DFT results

DFT-r2SCAN predicts that LiLuO2 [Pca21] has a volume of 11.2 Å³/atom. r2SCAN+U+rVV10 gives CuF₁₄Na₂V₂ [No. 5] a net magnetic moment of 0.00 μB/atom. r2SCAN+rVV10 predicts that NiSeTe [No. 156] has a volume of 20.1 Å³/atom. DFT-HSE06 gives Sr2CuZn2As3 [P63/mmc] a computed band gap of 0.62 eV. DFT-PBE predicts that Mn₄Rb₂S₅ [No. 12] has a net magnetic moment of 0.00 μB/atom. r2SCAN+U predicts that NaCrF3 [Pnma] has a largest atomic moment of 3.09 μB, a magnetisation of 0.00 T and a lead of parallel spins over the best other order of -2 meV per magnetic atom. r2SCAN+rVV10 gives Ag₂GaLi₄ [No. 65] a computed band gap of 0.00 eV. DFT-r2SCAN predicts that Li₂MgSn [No. 225] has a net magnetic moment of 0.00 μB/atom.